With DFT (PBEsol), we obtain for Ba2SrS3 (P-3m1) (remark: without LO-TO splitting) a highest zone-center phonon of 245 cm-1. Calculations on Ta5Mo4Ni (P4/mmm) with SevenNet-0 (machine-learned potential) (remark: without LO-TO splitting) yield a highest zone-center phonon of 164 cm-1.